Q: What does r2SCAN meta-GGA give for the (001) surface of CaGeO3 (C2/c) (10.7 Å film)?
A: The ionization potential (IP) is 6.02 eV.

Q: What does HSE06 hybrid DFT give for Ti substituting for Sc (site 1 of 3) in Sc3Zr (C2/m) (1 in 24)?
A: The substitutional energy is 0.16 eV.

Q: What does MACE-MPA-0 (machine-learned potential) give for tetragonal barium gallium aluminum silicide Ba2Ga3Al4Si (#115)?
A: The atomic volume is 22.9 Å³ per atom.

Task: estimate the HSE06 hybrid DFT result for an As-on-Pt substitution in Cr3Si-type Mo3Pt (dopant: As, 12.5%).
Answer: DOS near E_F (about ±0.4 eV) 0.703 states/eV per atom

Task: estimate the HSE12s result for the (100) face of tetragonal Pt-In compound Pt8In (#139) (film 12.6 angstroms in thickness).
Answer: electron work function 5.20 eV

Task: estimate the r2SCAN meta-GGA result for a (100)-oriented film of ordered Cd0.6Zn0.4S (around 8 Å thick, {110} surface in the parent cubic setting).
Answer: ionization potential (IP) 6.22 eV

Task: estimate the r2SCAN meta-GGA result for a neutral Te vacancy (5-fold site) in Sc4SbTe4 (C2/m) (27-atom cell).
Answer: mean outward relaxation of the nearest neighbours around the defect 0.057 Å and max. displacement of host atoms 0.081 Å

Q: What does DFT-LDA give for the (010) face of orthorhombic ordered SnS0.5Te0.5 (#26) (film 13.8 angstroms in thickness)?
A: The electron affinity χ is 4.54 eV.